Simulation summary

Compound; Symmetry; experimental value; Theory; Remark; Energy of formation [eV/atom]
Nb₂Pd; I4/mcm; -; BEEF-vdW; -; 0.0
Co₃MoN₄; Pmn2₁; -; DFT (PBEsol); -; -0.1
BaMg₂Cu; R3m; -; DFT (r2SCAN); -; 0.0
CsCdP; P4/nmm; -; PBEsol+D3(BJ); -; -0.4
HfTa₂; P6̄m2; -; hybrid DFT (HSE06); -; 0.3
double perovskite Ba2ScTaO6; Fm-3m; -; DFT (LDA); -; -3.6
HgF2; P3m1; HgF2 (cubic, Fm-3m): formation enthalpy = -422.6 kJ/mol (298 K); r2SCAN+rVV10; -; -1.6
Mo₆Ge₂P; P6̄2m; -; DFT (PBEsol); -; -0.2
Zr₃N₂; R3̄c; -; DFT (PBEsol); -; -1.6
MgSnBi₂; I4̄2d; -; BEEF-vdW; doubtful: it includes the strain energy of another functional's geometry; 0.0
TaPd; P4/mmm; -; hybrid DFT (HSE06); -; -0.4
Zr2MoSi6; C222; -; vdW-DF2; -; -0.1